Computed values

According to r2SCAN+rVV10, HNMe2 adsorbed on 4H-SiC(0001), with one H on each top Si atom (coverage 1.02 per nm², intact) has a deformation energy of the surface of 0.00 eV, an adsorbate distortion energy of 0.00 eV, an interaction energy (E$_{int}$) of the distorted fragments, adsorbate and surface of -0.25 eV and a non-local dispersion part of the adsorption energy of -0.18 eV.
According to ωB97X-D3(BJ), gaseous OsS2⁺ (doublet, cation of: osmium disulfide) has a charge on the Os atom from Hirshfeld population analysis (HPA) of 0.55 e, a charge on each sulfur atom by Hirshfeld partitioning of 0.22 e, a Hirshfeld ρ$_s$(Os) of 0.69 and a Hirshfeld spin on each S of 0.16.
According to r2SCAN+rVV10//rev-vdW-DF2, the fragmentation of surface-bound CH$_3$CH into surface-bound CH$_3$ and CH on the (001) face of beta-Mo$_2$N terminated by molybdenum and nitrogen (remark: the same calculation in rev-vdW-DF2 missed its lab check) has an energy barrier for the surface reaction from the adsorbed initial state of 0.66 eV.
According to HSE06 hybrid DFT, a near-interface interstitial H atom in the Al$_2$O$_3$-on-GaN(0001) stack (Al$_2$O$_3$/GaN(000$\bar{1}$) (N face) interface 2, 3.5 Å into the GaN, 1 N bonded at q = +1, 3 Ga bonded at q = -1) (remark: one site in one model; the H stays a proton, with its electrons on the stack's own atoms) has a total spin magnetic moment (q = 0) of 1 μ_B, a minimum bond length at the H atom (H–N bond), charge state 0 of 1.042 angstrom, an intrinsic atomic orbital (IAO) partial charge of H in charge state 0 of 0.21 e and a maximum on-site spin moment from Hirshfeld partitioning, on Ga, charge state 0 of 0.31 μ_B.